DFT results

With LAK ΔSCF on r2SCAN geometries, we obtain for a Zn atom (neighbours O at 2.04, 2.06, 2.14 and 2.25 Å; H at 1.80 Å; nearest metal Zn at 2.74 Å; 1.8 Å from the defect) at an O vacancy holding one H (charge +1; as H on metal; the missing O was bonded to 1 In and 3 Zn; nearest metals Zn at 1.9 Å, Zn at 2.0 Å, In at 2.0 Å, Zn at 2.8 Å and Zn at 3.3 Å) in amorphous InGaZnO4 (remark: not checked against measurements; a learned potential made the glass; includes a lasting rearrangement of the glass; without the cell's charged background, about 0.2 eV higher per unit of positive charge) a ΔE_B(Zn 2p) with respect to the pristine-film Zn average of 0.61 eV.

With RPBE//rev-vdW-DF2, we obtain for N-precovered Rh(111) (4.0 N per nm²) with adsorbed CH2C(O)CHC(CH2)O (simulation cell of 1.01 nm² in the surface plane) (remark: the same calculation in rev-vdW-DF2 missed its lab check on clean surfaces) a formation energy E_f with respect to gaseous CH4, H2O and H2 of 7.49 eV and an adsorption energy penalty vs. the clean surface (positive = weaker binding) of 0.37 eV.

With LDA on r2SCAN+rVV10 geometries, we obtain for WZ AlN(0001) between (0001)-oriented ruthenium plates with no voltage across them (10 cation planes thick, hcp Ru strained to fit the film, abrupt single-domain model) (remark: not checked against measurements; sensitive to the k-mesh) an out-of-plane electric field in the film (negative when opposite to the polarization) of 0.8 MV/cm.

With LAK on r2SCAN geometries, we obtain for an O atom (bonded to 2 In and 1 Ga; 3.20 Å from the defect) at interstitial H (charge +1; as a hydroxyl; nearest metals In at 2.6 Å, In at 2.6 Å, In at 3.0 Å, In at 3.1 Å and In at 3.2 Å) in amorphous In-Ga-Zn oxide (In:Ga:Zn = 10:1:1) (remark: such values missed their lab check; a learned potential made the glass; includes a lasting rearrangement of the glass) a ¹⁷O QCC (C_Q) of 4.90 MHz.

With PBE0-D3(BJ), we obtain for gaseous BiMeCl2 a dipole moment of 4.01 D, an ε_HOMO of -7.75 eV, a calculated ε_LUMO − ε_HOMO of 5.82 eV, an E_ZPVE of 99.4 kJ mol⁻¹, a S°(298 K) of 365 J/(mol K) and a harmonic wavenumber of the most intense infrared absorption of 320 cm-1.

Calculations on the second transition state in the aqueous cleavage of the Si-O bond of Si(CH2NH2)(OH)2-OSiH3 (a cluster model of a low-k film or a silane's monolayer) by water (helped by H3PO4) (3 further explicit waters, etchant at 1 mol/L, associative path; at this point: H transfer) with ωB97M-V/SMD//B3LYP-D4 yield a bond order (Wiberg) of the Si–O linkage to the departing fragment of 0.52, a central Si atomic charge (IAO) of 1.77 e and an IAO charge on the leaving O of -0.99 e.

Calculations on the transition state in the aqueous oxidation of the Si-Si bond of SiH2(SiH3)-SiH3 (a cluster model of silicon) by H2O2 with H3O⁺ (3 further explicit waters, etchant at 1 mol/L, its parts already together, one-step oxidation; at this point: 2 Si-O bonds form, Si-Si breaks, O-O breaks and 2 H transfers) with B3LYP-D4/C-PCM yield a Si–Si_LG distance (LG: leaving group) of 2.467 angstrom, an absolute value of the imaginary frequency of 598 cm-1, an internuclear distance of the nascent Si–O bond of 2.599 angstrom and an angle between the incoming and leaving groups at the reaction center of 46 °.

Calculations on the elementary step Me-amd_ads + NH3_ads → HMe-amd_ads + NH2_ads on the (111) facet of Ir (HMe-amd: N,N'-dimethylacetamidine, Me-amd: N,N'-dimethylacetamidinate) with harmonic transition-state theory on RPBE//rev-vdW-DF2 yield a log10 of the site-normalized forward rate constant in s⁻¹ at unit coverages, 200 °C of -1.6, a log10 of the site-normalized forward rate constant in s⁻¹ at unit coverages, 300 °C of 0.4, a log10 of the site-normalized forward rate constant in s⁻¹ at unit coverages, 400 °C of 1.9 and a common logarithm of the rate constant of the back reaction in s⁻¹ per site, at 300 °C and unit coverages of 10.7.

Calculations on an In atom (bonded to 5 O; to 6 O without the defect; 2.68 Å from the defect) at interstitial H (charge +1; as a hydroxyl; nearest metals Zn at 2.4 Å, Zn at 2.5 Å, Zn at 2.6 Å, In at 2.7 Å and Zn at 2.8 Å) in amorphous In-Zn oxide (In:Zn = 1:3) with LAK on r2SCAN geometries (remark: such values missed their lab check, which had only other elements; a learned potential made the glass; includes a lasting rearrangement of the glass) yield a C_Q (e²qQ/h) of ¹¹⁵In of -241 MHz.

Calculations on a Zn atom (bonded to 4 O at 1.88 to 2.00 Å) in amorphous In-Ga-Zn oxide (In:Ga:Zn = 2:1:1) (defect-free, quenched sample 4) with LAK on r2SCAN geometries (remark: such values missed their lab check; a learned potential made the glass) yield a ⁶⁷Zn quadrupolar coupling constant C_Q of 16.5 MHz.

With r2SCAN+rVV10, we obtain for MoO2Cl2 adsorbed on a full inhibitor layer of phenol (bound by phenol + OH* → C6H5O* + H2O; 3.6 per nm²), less one molecule per cell, on non-crystalline Al2O3 with 7.2 surface OH groups per square nanometer (lateral cell area: 1.11 nm²) (remark: one patch of a glass that a learned potential made; the slab has a lower form) a shortest distance from the molecule's O to the surface's H of 1.91 angstrom, a shortest distance from the molecule's O to the surface's Al of 1.99 angstrom, a vertical distance of the precursor's Mo above the undisturbed layer's highest heavy atom of -2.2 angstrom and a Bader charge of the adsorbate of -0.19 e.

With DLPNO-CCSD(T)/CBS//B3LYP-D4 plus ωB97M-V/SMD solvation with no outer waters, we obtain for the complexation reaction [ScF3(H2O)3] + F⁻ ⇌ [ScF4(H2O)2]⁻ + H2O in aqueous solution (remark: the same calculation in ωB97M-V/SMD missed its lab check; the method's mean absolute error on like measurements is 9.5 log units) a log10 of the stability constant at 25 °C of 16.1.